Q: What does PBEsol give for Sc$_{3}$CoCu$_{2}$ in P2/m, monoclinic?
A: The DOS within ~0.4 eV of E$_{F}$ is 0.704 states/eV per atom, the spin polarisation near the Fermi level is 0.09 % and the highest spin moment of any atom is 0.270 Bohr magnetons.